- NbWS2Se2, freestanding sheet, +0.75% biaxial strain in its plane: DFT (LDA) (remark: doubtful) work function 6.04 eV
- GeBiSbS4, sheet, +0.8% biaxial strain in its plane: DFT (LDA) (remark: doubtful) work function 6.18 eV
- Zr2Se3Te, sheet, on the lattice of Mo2Se3Te: DFT-PBEsol (remark: doubtful) work function 4.89 eV
- CuAlPBr, freestanding sheet, +0.5% biaxial strain in its plane: DFT-r2SCAN (remark: doubtful) work function 4.58 eV
- NbZrS2Te2, sheet, +2.4% biaxial strain in its plane: r2SCAN+rVV10 work function 4.96 eV
- NbMoSe2Te2, freestanding sheet, +3% biaxial strain in its plane: DFT (LDA) (remark: doubtful) work function 5.12 eV
- NbWSe4, freestanding sheet: DFT-r2SCAN work function 5.49 eV
- FeCoTe2, freestanding sheet: DFT-PBEsol (remark: doubtful) work function 3.99 eV
- Fe2AsI, freestanding sheet, +1% uniaxial strain in its plane, at right angles to a shortest lattice vector: DFT-HSE06 (remark: doubtful: this k-mesh is coarse for a metal) work function 5.33 eV
- C, freestanding sheet, +2.4% biaxial strain in its plane: DFT-PBEsol (remark: doubtful) work function 4.51 eV
- NiPS3, freestanding sheet: DFT-PBEsol (remark: doubtful) work function 5.06 eV
- TiSnSe4, freestanding sheet: DFT-PBE work function 5.81 eV
- SnCuO2, freestanding sheet, -1.2% uniaxial strain in its plane, at right angles to a shortest lattice vector: DFT-PBE (remark: doubtful) work function 5.07 eV
- TaWTe4, freestanding sheet: DFT-PBEsol work function 4.97 eV
- WReS4, freestanding sheet, +2% uniaxial strain in its plane, at right angles to a shortest lattice vector, other dimensions held: DFT-PBE work function 4.38 eV
- ReSSe, freestanding sheet: DFT-r2SCAN (remark: doubtful) work function 4.22 eV
- GeSc2Se2Te2, freestanding sheet, -0.5% biaxial strain in its plane: DFT-PBEsol (remark: doubtful) work function 5.14 eV
- WSe2, freestanding sheet: DFT-PBE work function 4.90 eV
- NbSSe, freestanding sheet: DFT-PBEsol (remark: doubtful) work function 5.96 eV
- PbGeS2Se2, freestanding sheet: DFT-PBE work function 5.87 eV
- NbSe2, freestanding sheet, +2.4% biaxial strain in its plane: DFT-PBE work function 5.65 eV
- Cd2AsCl, freestanding sheet: DFT (LDA) (remark: doubtful) work function 4.60 eV
- PdTaNbS6, freestanding sheet, +1% biaxial strain in its plane: optB86b-vdW work function 5.68 eV
- TiSSe, freestanding sheet: WC (remark: doubtful) work function 5.52 eV